Simulation summary

MACE-MPA-0 (machine-learned potential) run on Hf₂HgPt₂Zn [P1̄] (remark: doubtful: the cell and its end members may not have kept one structure) finished: ΔE_mix vs. Cmcm HfPtZn and Cmcm HfPtHg = 0.796 meV/atom